Simulation summary

Within r2SCAN meta-GGA, Sc12Ir2TeSe3 (space group P-6) is found to have an E_f of -1.02 eV atom⁻¹. Within rMS-RPBEl, TaNbW2Ru4Co8 (space group I4mm) (remark: doubtful: it includes the strain energy of another functional's geometry) is found to have an E_f of -0.09 eV atom⁻¹. Within PET-OMAD-S (machine-learned potential), Ta2W4Ga5B3 (space group C2) is found to have an E_f of 0.13 eV atom⁻¹. WAu4 (space group I4/m) was studied in r2SCAN meta-GGA, where its E_f equals 0.45 eV atom⁻¹. Mg4La5Al (space group P4/mmm) was studied in r2SCAN+SOC (remark: doubtful: it includes the strain energy of another functional's geometry), where its E_f equals -0.18 eV atom⁻¹. Within HSE06 hybrid DFT, Cu5Sb (space group C2/m) (remark: doubtful: it includes the strain energy of another functional's geometry) is found to have an E_f of 0.01 eV atom⁻¹. Within HSE06 hybrid DFT, LaZrPd2 (space group P4/mmm) (remark: doubtful: it includes the strain energy of another functional's geometry) is found to have an E_f of -0.79 eV atom⁻¹. Within MS0, BaCu4P2 (space group C2/m) (remark: doubtful: it includes the strain energy of another functional's geometry) is found to have an E_f of -0.40 eV atom⁻¹.